DFT results

Calculations on orthorhombic CeV4O12 (Pbcn) with r²SCAN yield a shear modulus of 19 GPa and a Young's modulus of 44 GPa.
With r²SCAN, we obtain for tetragonal Zn2PtO4 (P4_122) a shear modulus of 59 GPa and a Young's modulus of 160 GPa.
With r²SCAN+rVV10, we obtain for orthorhombic Ta3W2Sb (Pmm2) a volume of 17.4 Å³ per atom.
With r²SCAN+rVV10, we obtain for orthorhombic BaCaHgSb2 (Cmc2_1) a shear modulus of 17 GPa and a Young's modulus of 44 GPa.
Calculations on triclinic InSiPS (P1) with r²SCAN+rVV10 yield a density of 3.75 g/cm³, an energy above competing phases of 84 meV/atom and a cohesive energy of 3.90 eV/atom.
With PBEsol, we obtain for rhombohedral SrCuZn2 (R-3m) a magnetic moment of 0.00 μB per atom.
Calculations on rhombohedral Ti6Fe15Si7 (R-3) with r²SCAN yield a density of 7.02 g/cm³, an energy above competing phases of 32 meV/atom, a cohesive energy of 5.12 eV/atom and a states at Fermi level of 0.34 per eV per atom.
Calculations on trigonal TiTa10Nb3C7 (P3) with r²SCAN yield a shear modulus of 146 GPa and a Young's modulus of 368 GPa.
With HSE06, we obtain for tetragonal Cu10HgZn4Ge4SiTe20 (I-4) a computed band gap of 0.79 eV.
With evGW0, we obtain for Ga3Mo2S7 (P-6) a computed band gap of 2.16 eV.
Calculations on a (1 3 1) slab of orthorhombic TaMo (Cmmm) with r²SCAN yield a surface energy of 2.90 J/m².
Calculations on CdZn(CN2)2 (I212121) with r²SCAN+rVV10 yield a magnetic moment of 0.00 μB per atom.
With r²SCAN, we obtain for orthorhombic Ta2O3F3 (Pmna) a formation energy of -3.23 eV per atom.
Calculations on orthorhombic ScNiGa2 (Cmcm) with r²SCAN yield a phonon-limited resistivity at 300 K along the best direction in r2SCAN of 14.20 μΩ cm, a ratio of the highest to the lowest resistivity by direction in r2SCAN of 1.76, a phonon-limited resistivity at 77 K by Ziman's formula in r2SCAN of 2.80 μΩ cm, a rise of the phonon-limited resistivity with temperature at 300 K in r2SCAN of 0.367 % per K, a Drude lifetime of the electrons at 300 K in r2SCAN of 14.6 fs and a plasma energy in r2SCAN of 4.14 eV.
With r²SCAN, we obtain for tetragonal HfZr7O16 (I-4m2) a bulk modulus of 190 GPa.
With linear response in r²SCAN, we obtain for rhombohedral CaTaN2 (R-3m) an electron-phonon coupling λ in r2SCAN of 1.22.
Calculations on γ-P3N5 (Imm2) with r²SCAN+rVV10 yield a computed band gap of 2.96 eV. In the lab, P3N5 (amorphous) shows an optical gap of 5.1 eV (film, approximate value).
Calculations on triclinic HgGa4As4Te (P1) with r²SCAN+rVV10 yield a shear modulus of 36 GPa and a Young's modulus of 91 GPa.
With r²SCAN, we obtain for cubic ScHfOsIr (F-43m) a resistivity at 300 K of a square wire 8 nm wide in r2SCAN of 47.7 μΩ cm.
Calculations on Ni2Be2P (I4mm) with r²SCAN yield a density of 5.73 g/cm³, an energy above competing phases of 173 meV/atom, a cohesive energy of 4.34 eV/atom and a states at Fermi level of 0.36 per eV per atom.
With r²SCAN, we obtain for tetragonal BaMnAsF (P4/nmm) a bulk modulus of 53 GPa.
With HSE06, on the structure from r²SCAN+rVV10, we obtain for trigonal Ag2SnCl6 (P-31m) an electronic permittivity in HSE06 of 4.16.
With r²SCAN+rVV10, we obtain for monoclinic PbSnS2 (P2_1/m) a computed band gap of 1.29 eV. In the lab, PbSnS2 (Pnma) shows an optical gap of 1.05 eV.
With r²SCAN+rVV10, we obtain for rhombohedral Bi2SiTe4 (R-3m) (remark: without LO-TO splitting) a highest zone-center phonon of 224 cm⁻¹.
With phonons alone in r²SCAN, at 300 K, we obtain for tetragonal HfGeAs (P4/nmm) a mean free path of electrons at 300 K in r2SCAN of 8.6 nm.
With r²SCAN, we obtain for Co7Pt (Fm-3m) a formation energy of -0.01 eV per atom.
With AMSET without the carriers' screening of phonons (r²SCAN's bands fitted to HSE06's, with spin-orbit coupling), we obtain for tetragonal BaGe2As2 (P4_2mc) (temperature: 300, bands: hse06, carriers: holes, doping: 19) a mobility of holes at 300 K by AMSET of 138 cm²/(V s), a mobility of holes at 300 K by AMSET along the second-best axis of 141 cm²/(V s), a share of polar phonons in the pure crystal's scattering of holes at 300 K of 100 %, a rate at which polar phonons scatter holes in the pure crystal at 300 K of 43.9 per ps, a mobility with 10¹⁹ holes per cm³ at 300 K by AMSET of 107 cm²/(V s) and a conductivity with 10¹⁹ holes per cm³ at 300 K by AMSET of 172 S/cm.
Calculations on monoclinic AgScO2 (P2/c) (wavelength: 193) with HSE06 with independent particles, at long wavelengths yield a long-wave refractive index by independent particles on HSE06's bands of 2.14 and a long-wave birefringence by independent particles on HSE06's bands of 0.092.
Calculations on rhombohedral BeZr6I12 (R-3) with r²SCAN yield a volume of 34.4 Å³ per atom.
With r²SCAN, we obtain for a (0 1 0) slab of monoclinic BaLa4Si3O13 (P2_1/m) (remark: may be polar) a surface energy of 1.75 J/m².
With r²SCANh, we obtain for orthorhombic KHI2 (Pmn2_1) a formation energy of -0.85 eV per atom.
With r²SCAN+U, with HSE06's ε∞, we obtain for Sr4CrV3O12 (Cmmm) a static dielectric constant of 71.5.